1. gas-phase activation of GeH₄ by Rh(Me-amd)(CO) to give the oxidative addition product RhH(Me-amd)(GeH₃)(CO), Me-amd: N,N'-dimethylacetamidinate: PBE0-D3(BJ)//ωB97X-D3(BJ) (remark: the same calculation in ωB97M-V missed its lab check on transition metals' reaction enthalpies) H(products) − H(reactants) at 298 K -157.8 kJ/mol
2. amorphous In-Ga-Zn oxide (In:Ga:Zn = 3:1:2), In atom (neighbours O at 2.05, 2.08, 2.09, 2.14 and 2.29 Å; nearest metal Ga at 3.03 Å; 2.59 Å from the defect) at an O vacancy (charge +2; the missing O was bonded to 1 In, 1 Ga and 1 Zn; nearest metals Zn at 1.8 Å, Ga at 2.0 Å, In at 2.6 Å, In at 3.3 Å and In at 3.4 Å): r2SCAN ΔSCF (remark: not checked against measurements; a learned potential made the glass; the structure isn't a minimum in HSE06; without the cell's charged background, about 0.2 eV higher per unit of positive charge) core-electron binding energy shift ΔCEBE of In 3d from the In mean in the defect-free film 0.29 eV